Computed values

Formula & Case & Functional & Remark & Work function with the adsorbate [eV] \\
\hline
bare (001) surface of C54-TiSi$_2$ & reacted SiCl2 (split into Si (on Si and Ti) and 2 × Cl (on Ti)), surface coverage 0.64 nm⁻² & r2SCAN on r2SCAN+rVV10 geometries & the thin slab distorts; the surface is metastable, as it has a lower form; other products may be lower & 4.65 \\
clean Pd(111) surface & intact adsorbed acetic acid, surface coverage 0.95 nm⁻² & r2SCAN on r2SCAN+rVV10 geometries & - & 4.39 \\